DFT results

We ran DFT (r2SCAN) on Y₆As₂SbBi₃ in No. 12 and found that its volume per atom is 28.9 Å³ per atom. We ran SevenNet-0 (machine-learned potential) on RuYPO in No. 129 ((001) in-plane biaxial strain of -1%) and found that its volume per atom is 15.6 Å³ per atom. We ran revM06 on ZnCu₂SiS₂Se₂ in No. 42 and found that its theoretical electronic band gap is 3.64 eV. We ran vdW-DF-cx on Ge₃Si₄ in No. 166 (remark: doubtful: it includes the strain energy of another functional's geometry) and found that its heat of formation is 0.33 eV/atom. We ran DFT (PBEsol) on Cu4PbSiS4Se2 in Cm (-2.4% biaxial strain in the (001) plane) and found that its electronic DOS in a window of about ±0.4 eV centered on the Fermi energy is 0.323 states/eV per atom, its E(ε) − E(0) is 8.287 meV atom⁻¹ and its average of the two in-plane principal stresses (tension taken as positive) is -2.807 GPa. When RuNi3Co2 in P3m1 is calculated with BLYP, the magnetic moment is 0.74 Bohr magnetons per atom. We ran DFT (PBEsol) on ZnCdSSe in No. 160 (same cell size and shape as MgZnSSe) and found that its softest optical mode frequency at q = 0 (negative if unstable) is 41.73 cm-1. We ran hybrid DFT (HSE06) on AuCsTeSe₂ in No. 15 and found that its theoretical lowest direct band-gap energy E_dir is 1.587 eV and its direction-averaged hole mass m_h (harmonic mean) is 0.431 m₀. When Hf2Ti3CN4 in I4mm is calculated with optB86b-vdW, the electronic DOS in a window of about ±0.2 eV centered on the Fermi energy is 0.376 states/eV per atom. We ran DFT (PBEsol) on MgFeHf₂ in No. 123 and found that its softest optical mode frequency at q = 0 (negative if unstable) is 39.92 cm-1. We ran DFT (PBEsol) on Li₂CP₂ in No. 139 (remark: without LO-TO splitting) and found that its highest optical phonon frequency at Γ is 1238 cm-1. We ran optPBE-vdW on GaInPSb in No. 17 (same cell size and shape as InAlPSb) and found that its arithmetic mean of the Voigt and Reuss shear moduli is 27.36 GPa, its aggregate Young's modulus Y (VRH) is 69.50 GPa, its Poisson's ratio (Voigt–Reuss–Hill average) is 0.270, its polycrystalline P-wave velocity is 4.186 km s⁻¹, its isotropic aggregate V_S is 2.349 km s⁻¹ and its Debye temperature from elastic constants is 255.6 K. When GaNi₈ in No. 139 is calculated with DFT (PBEsol), the volume per atom is 10.6 Å³ per atom. When CoNi12Au3 in P4/mmm is calculated with r2SCAN+rVV10, the volume per atom is 11.7 Å³ per atom. We ran PET-OMat-S (machine-learned potential) on nickel digermanide (NiGe₂) in No. 12 (+3% [100] uniaxial strain, lateral dimensions fixed) and found that its E(ε) − E(0) is 6.325 meV atom⁻¹ and its stress along the uniaxial loading direction (positive for tension) is 4.116 GPa. We ran hybrid DFT (HSE06) on CaNb2S6 in C2/m (-2% uniaxial strain along [100]) and found that its first-shell Nb bond distance (max.) is 2.785 Å and its mean ε_trans is 0.742 %. When Cu₂EuBaSe₂F₂ in No. 99 is calculated with MS-PBEl (remark: doubtful: it includes the strain energy of another functional's geometry), the heat of formation is -1.94 eV/atom. We ran TASK on indium monosulfide (InS) in No. 58 (+1% [001] uniaxial strain) and found that its direction-averaged hole mass m_h (harmonic mean) is 0.799 m₀. When Co₂PdSi₄ in No. 166 is calculated with mBEEF, the electronic DOS in a window of about ±0.2 eV centered on the Fermi energy is 0.448 states/eV per atom. When ScLaP₂ in No. 166 is calculated with hybrid DFT (HSE06), the electronic DOS in a window of about ±0.2 eV centered on the Fermi energy is 0.059 states/eV per atom. We ran hybrid DFT (HSE06) on Ti₃HfC₂N₂ in No. 166 and found that its volume per atom is 10.3 Å³ per atom. When Al₂ZnPt₅ in No. 65 is calculated with DFT (PBEsol), the heat of formation is -0.80 eV/atom. We ran SCAN+rVV10 on Mo₁₃Nb₃ in No. 38 (remark: doubtful) and found that its electronic DOS in a window of about ±0.4 eV centered on the Fermi energy is 0.464 states/eV per atom. When Ni₅Fe₄ in No. 139 is calculated with MEAM (force field) (remark: doubtful: the cell is unstable against strain in DFT), the elastic tensor component C44 is 96.42 GPa, the Poisson's ratio (Voigt–Reuss–Hill average) is 0.315, the polycrystalline P-wave velocity is 5.752 km s⁻¹, the isotropic aggregate V_S is 2.987 km s⁻¹ and the Debye temperature from elastic constants is 441.8 K. When tungsten diarsenide (WAs₂) in No. 12 ((100) in-plane biaxial strain of +1.2%) is calculated with hybrid DFT (HSE06), the theoretical electronic band gap is 0.00 eV. We ran DFT (r2SCAN) on Sc₃Cu₃SiSe₈ in No. 81 and found that its effective mass of electrons is 0.65 m₀. When AlLaCl₆ in No. 5 is calculated with PBEsol0, the theoretical lowest direct band-gap energy E_dir is 6.517 eV. We ran DFT (r2SCAN) on PtPdRhZr in No. 47 and found that its crystal density is 13.02 g/cc, its mean nearest-neighbour distance is 2.794 Å, its cell length a is 3.937 Å, its b-axis length is 3.966 Å, its lattice parameter c is 4.049 Å and its avg. NN distance at the Pt site (12 neighbors) is 2.817 Å. When Nb₃TiCN₃ in No. 156 (+1.6% biaxial (0001) strain at constant perpendicular cell length) is calculated with hybrid DFT (HSE06), the electronic DOS in a window of about ±0.2 eV centered on the Fermi energy is 0.345 states/eV per atom. When C₂₀H₁₀N₄O₂ in No. 2 (external pressure of 4 GPa) is calculated with r2SCAN+D3(BJ), the effective mass of electrons is 1.28 m₀. When C₄H₁₀Se in No. 4 (external pressure of 2 GPa) is calculated with rVV10 (remark: doubtful), the direction-averaged hole mass m_h (harmonic mean) is 4.315 m₀. When SnGeBi4Te8 in Cm (+3% uniaxial strain along [010]) is calculated with HSE06@PBE (remark: doubtful: the k-points may have missed a band edge, or a crossing of bands), the theoretical lowest direct band-gap energy E_dir is 0.320 eV.